First-principles data

Task: estimate the r2SCAN ΔSCF on r2SCAN+rVV10 geometries result for a surface Hf atom (bonded to 6 O, and to O of the adsorbate; 1.8 Å below the adsorbate-free surface's top heavy atom) beside intact adsorbed tBuOH on hydroxylated m-HfO$_2$($\bar{1}$11) with terminal and bridging OH coverages of 2.3 and 2.3 nm⁻² (coverage 0.76 per nm²) (remark: its lab check passed, but had no case like this; less sure for a transition metal in a compound).
Answer: Hf 4f7/2 binding energy shift relative to the substrate peak 0.24 eV, Hf 4f7/2 core-level shift excluding final-state screening, relative to the same line of the substrate 0.19 eV and Hf 4f7/2 XPS shift due to final-state effects, measured from the substrate's own peak 0.05 eV